Q: What does r2SCAN+rVV10 with its own Born charges and ε∞ give for the anatase modification of TiO2 (stress-free, space group I41/amd, the ideal anatase cell's axes a ≤ b, single domain at 0 K and fixed strain) (remark: this method missed its lab check)?
A: The static dielectric tensor component ε_aa is 54.8, the static relative permittivity along the b axis is 54.8 and the c-axis static κ is 26.6.

Task: estimate the r2SCAN+rVV10 with PBEsol's Born charges and ε∞ result for the perovskite phase of CaTiO3 (stress-free, space group Pnma, pseudocubic axes a ≤ b ≤ c, single domain at 0 K and fixed strain) (remark: this method missed its lab check; a very soft mode makes the permittivity uncertain along one axis; functionals disagree over twofold along one direction; the soft mode is very sensitive to the pseudopotentials; r2SCAN+rVV10 overestimates undoped CaTiO3's permittivity).
Answer: static dielectric tensor component ε_aa 287, static relative permittivity along the b axis 590 and c-axis static κ 590

Task: estimate the r2SCAN+rVV10 with its own Born charges and ε∞ result for TiO2:Al,Ta (rutile, 1 Al_Ti + 1 Ta_Ti in 8 f.u.) (lowest arrangement found, (101) film clamped to the lattice of MoO2, space group P1, the ideal rutile cell's axes, single domain at 0 K and fixed strain) (remark: this method missed its lab check; a very soft mode makes the permittivity uncertain normal to the film; for one orientation of the dopants; the cell is polar, so this may be a frozen ferroelectric's response; undoped rutile TiO2 comes out much too soft).
Answer: static dielectric tensor component ε_aa 150, static relative permittivity along the b axis 197 and c-axis static κ 90.4

Task: estimate the r2SCAN+rVV10 with its own Born charges and ε∞ result for rutile-phase TiO2 containing 1 Al in place of Ti and 1 F in place of O per 8 formula units (lowest arrangement found, (110) film at -2% biaxial strain, space group Cm, the ideal rutile cell's axes a ≤ b, single domain at 0 K and fixed strain) (remark: this method missed its lab check; the cell is polar, so this may be a frozen ferroelectric's response; undoped rutile TiO2 comes out much too soft).
Answer: static dielectric tensor component ε_aa 57.5, static relative permittivity along the b axis 57.5 and c-axis static κ 47.5

Task: estimate the r2SCAN+rVV10 with PBEsol's Born charges and ε∞ result for the Ruddlesden–Popper (RP) compound Ba4Hf3O10 (stress-free, space group I4/mmm, the ideal Ruddlesden-Popper cell's axes a ≤ b, single domain at 0 K and fixed strain).
Answer: static dielectric tensor component ε_aa 32.5, static relative permittivity along the b axis 32.5 and c-axis static κ 23.2

Task: estimate the DFT (LDA) result for the perovskite phase of NdScO3 (stress-free, space group Pnma, pseudocubic axes a ≤ b ≤ c, single domain at 0 K and fixed strain).
Answer: static dielectric tensor component ε_aa 23.6, static relative permittivity along the b axis 23.7 and c-axis static κ 23.7

Q: What does DFT-PBEsol give for the perovskite phase of CdSnO3 (stress-free, space group Pnma, pseudocubic axes a ≤ b ≤ c, single domain at 0 K and fixed strain) (remark: a very soft mode makes the permittivity uncertain along one axis; the gap is narrow, which makes responses unsure)?
A: The static dielectric tensor component ε_aa is 16.5, the static relative permittivity along the b axis is 16.5 and the c-axis static κ is 108.

Task: estimate the r2SCAN+rVV10 with its own Born charges and ε∞ result for B-substituted rutile TiO2 with interstitial hydrogen (8-f.u. supercell, 1 B_Ti, 1 H_i) (lowest arrangement found, stress-free, space group P1, the ideal rutile cell's axes a ≤ b, single domain at 0 K and fixed strain) (remark: this method missed its lab check; the cell is polar, so this may be a frozen ferroelectric's response; undoped rutile TiO2 comes out much too soft).
Answer: static dielectric tensor component ε_aa 72.1, static relative permittivity along the b axis 82.0 and c-axis static κ 67.5

Q: What does DFT (LDA) give for the Ruddlesden–Popper (RP) compound Ca4Ti3O10 (stress-free, space group P21/c, the ideal Ruddlesden-Popper cell's axes a ≤ b, single domain at 0 K and fixed strain) (remark: the same calculation in r2SCAN+rVV10 missed its lab check; the Ruddlesden-Popper cell can't hold tilts that may lower it)?
A: The static dielectric tensor component ε_aa is 107, the static relative permittivity along the b axis is 107 and the c-axis static κ is 31.1.

Task: estimate the DFT-PBEsol result for the perovskite phase of LaYO3 (stress-free, space group Pnma, pseudocubic axes a ≤ b ≤ c, single domain at 0 K and fixed strain) (remark: a very soft mode makes the permittivity uncertain along one axis).
Answer: static dielectric tensor component ε_aa 31.7, static relative permittivity along the b axis 31.7 and c-axis static κ 64.6

Q: What does r2SCAN+rVV10 with its own Born charges and ε∞ give for perovskite-type SrTiO3 in which lanthanum replaces 1 of the strontium atoms and aluminum replaces 1 of the titanium atoms in 4 formula units (lowest arrangement found, (001) film at -3% biaxial strain, space group P2, pseudocubic axes a ≤ b, single domain at 0 K and fixed strain) (remark: this method missed its lab check; for one orientation of the dopants; omits the quantum motion that keeps real SrTiO3 non-polar)?
A: The static dielectric tensor component ε_aa is 42.6, the static relative permittivity along the b axis is 58.1 and the c-axis static κ is 116.

Task: estimate the r2SCAN+rVV10 with PBEsol's Born charges and ε∞ result for the perovskite phase of NdGaO3 (stress-free, space group Pnma, pseudocubic axes a ≤ b ≤ c, single domain at 0 K and fixed strain).
Answer: static dielectric tensor component ε_aa 19.4, static relative permittivity along the b axis 20.7 and c-axis static κ 20.7

Task: estimate the r2SCAN+rVV10 with PBEsol's Born charges and ε∞ result for the perovskite phase of PrScO3 (stress-free, space group Pnma, pseudocubic axes a ≤ b ≤ c, single domain at 0 K and fixed strain).
Answer: static dielectric tensor component ε_aa 23.8, static relative permittivity along the b axis 24.2 and c-axis static κ 24.2

Q: What does r2SCAN+rVV10 with its own Born charges and ε∞ give for rutile TiO2 with 2 Ga for Ti and 1 O vacancy in 8 formula units (lowest arrangement found, (110) film clamped to the lattice of IrO2, space group P1, the ideal rutile cell's axes a ≤ b, single domain at 0 K and fixed strain) (remark: this method missed its lab check; for one orientation of the dopants; the cell is polar, so this may be a frozen ferroelectric's response; undoped rutile TiO2 comes out much too soft)?
A: The static dielectric tensor component ε_aa is 52.2, the static relative permittivity along the b axis is 71.4 and the c-axis static κ is 106.

Q: What does DFT-PBEsol give for the Ruddlesden–Popper (RP) compound Sr2ZrO4 (stress-free, space group P42/ncm, the ideal Ruddlesden-Popper cell's axes a ≤ b, single domain at 0 K and fixed strain)?
A: The static dielectric tensor component ε_aa is 27.3, the static relative permittivity along the b axis is 27.3 and the c-axis static κ is 15.4.

Q: What does DFT (LDA) give for perovskite BiAlO3 (stress-free, space group R3c, pseudocubic axes a ≤ b ≤ c, single domain at 0 K and fixed strain) (remark: not checked against measurements; the cell is polar, so this may be a frozen ferroelectric's response)?
A: The static dielectric tensor component ε_aa is 54.3, the static relative permittivity along the b axis is 54.7 and the c-axis static κ is 54.7.